When tetragonal BaMgAsBr (P4/nmm) (-2% biaxial strain in the (110) plane) is calculated with PET-OMAD-S (machine-learned potential), the E(ε) − E(0) is 4.963 meV per atom and the average in-plane normal stress (+ tensile, − compressive) is -1.456 GPa.

We ran DFT-r2SCAN on rhombohedral CaMgPH (R3̄m) (+1% biaxial strain in the (11-20) plane) and found that its E(ε) − E(0) is 1.242 meV per atom and its average in-plane normal stress (+ tensile, − compressive) is 1.058 GPa.

We ran r2SCAN+D3(BJ) on CdI2-type SiS₂ (+2.25% uniaxial strain along [11-20], other dimensions held) and found that its E(ε) − E(0) is 5.669 meV per atom and its uniaxial normal stress (compression negative) is 4.440 GPa.

We ran PET-OMat-S (machine-learned potential) on trigonal Ge₂Si (P3m1) (-0.75% biaxial strain in the (0001) plane) and found that its E(ε) − E(0) is 1.336 meV per atom and its average in-plane normal stress (+ tensile, − compressive) is -1.277 GPa.

We ran DFT-HSE06 on monoclinic Ca₅NbO₆ (C2/m) (-1.2% uniaxial strain along [100]) and found that its E(ε) − E(0) is 1.247 meV per atom and its uniaxial normal stress (compression negative) is -2.411 GPa.

We ran DFT-r2SCAN on tetragonal Pb₂SeTe (P4/nmm) (+0.8% biaxial strain in the (001) plane) and found that its E(ε) − E(0) is 1.595 meV per atom and its average in-plane normal stress (+ tensile, − compressive) is 0.969 GPa.

When TiO₂(B) (+1% uniaxial strain along [010], other dimensions held) is calculated with DFT-r2SCAN, the E(ε) − E(0) is 1.247 meV per atom and the uniaxial normal stress (compression negative) is 3.313 GPa.

When wurtzite InP (P6₃mc) (+0.75% uniaxial strain along [1-100]) is calculated with DFT-r2SCAN, the E(ε) − E(0) is 0.421 meV per atom and the uniaxial normal stress (compression negative) is 0.717 GPa.

We ran MACE-MPA-0 (machine-learned potential) on orthorhombic SnSiO₄ (Cmmm) (+3% biaxial strain in the (010) plane, other dimensions held) and found that its E(ε) − E(0) is 36.52 meV per atom and its average in-plane normal stress (+ tensile, − compressive) is 17.62 GPa.

We ran MS-B86bl on trigonal ScInN₂ (P3m1) (-4.5% uniaxial strain along [1-100]) and found that its E(ε) − E(0) is 12.32 meV per atom and its uniaxial normal stress (compression negative) is -5.597 GPa.

We ran r2SCAN+D3(BJ) on trigonal HfPt₃S₈ (P3̄m1) (+1.5% biaxial strain in the (0001) plane) and found that its E(ε) − E(0) is 5.744 meV per atom and its average in-plane normal stress (+ tensile, − compressive) is 3.135 GPa.

When tetragonal BSi₂P (I4̄2d) (+2.4% uniaxial strain along [100], other dimensions held) is calculated with PET-MAD-S 1.6+D3(BJ) (machine-learned potential), the E(ε) − E(0) is 5.647 meV per atom and the uniaxial normal stress (compression negative) is 4.915 GPa.

We ran DFT (LDA) on tetragonal NaH₂N (P4̄2₁m) (-0.5% biaxial strain in the (001) plane) and found that its E(ε) − E(0) is 0.140 meV per atom and its average in-plane normal stress (+ tensile, − compressive) is -0.346 GPa.

We ran PET-MAD-S 1.6 (machine-learned potential) on orthorhombic Sr₂CuO₃ (Immm) (-2% uniaxial strain along [001]) and found that its E(ε) − E(0) is 3.148 meV per atom and its uniaxial normal stress (compression negative) is -3.589 GPa.

When cubic ZrAuAl (F4̄3m) (-1% biaxial strain in the (001) plane) is calculated with WC, the E(ε) − E(0) is 2.622 meV per atom and the average in-plane normal stress (+ tensile, − compressive) is -1.933 GPa.

We ran DFT-r2SCAN on B1 CdO (-2.25% biaxial strain in the (110) plane) and found that its E(ε) − E(0) is 9.025 meV per atom, its average in-plane normal stress (+ tensile, − compressive) is -4.978 GPa and its density of states N(E) averaged over approximately E_F ± 0.2 eV is 0.035 states/eV per atom.

When monoclinic Cs₅H₃F₂ (C2/m) (-2.4% biaxial strain in the (001) plane) is calculated with DFT-r2SCAN, the E(ε) − E(0) is 3.214 meV per atom and the average in-plane normal stress (+ tensile, − compressive) is -0.741 GPa.

We ran SevenNet-0 (machine-learned potential) on Cs4Sn3PbSb4 (P3m1) (-2.4% biaxial strain in the (10-10) plane) and found that its E(ε) − E(0) is 2.536 meV per atom and its average in-plane normal stress (+ tensile, − compressive) is -0.331 GPa.

When rhombohedral Cd₂Hg₂ZnSe₅ (R3m) (-1.2% biaxial strain in the (10-10) plane) is calculated with PET-OMat-S (machine-learned potential), the E(ε) − E(0) is 1.749 meV per atom and the average in-plane normal stress (+ tensile, − compressive) is -0.824 GPa.

When monoclinic GaCl (C2/m) (+3.6% shear strain between [100] and [010]) is calculated with optPBE-vdW, the E(ε) − E(0) is 1.304 meV per atom and the shear component of the stress tensor is 0.401 GPa.

When B3N2P (I-4m2) (+0.75% biaxial strain in the (110) plane) is calculated with DFT-r2SCAN, the E(ε) − E(0) is 1.598 meV per atom and the average in-plane normal stress (+ tensile, − compressive) is 4.815 GPa.

When CuAl2-type AgIn₂ (-3% biaxial strain in the (110) plane) is calculated with r2SCAN+D4+SOC (remark: doubtful), the E(ε) − E(0) is 5.147 meV per atom.

We ran PET-OMAD-S (machine-learned potential) on monoclinic Cu₂Al₂SeS₃ (C2) (+1% uniaxial strain along [010]) and found that its E(ε) − E(0) is 0.307 meV per atom and its uniaxial normal stress (compression negative) is 0.536 GPa.

When rhombohedral GaAlSb₂ (R3m) (+2.4% biaxial strain in the (0001) plane) is calculated with WC, the E(ε) − E(0) is 10.78 meV per atom and the average in-plane normal stress (+ tensile, − compressive) is 2.518 GPa.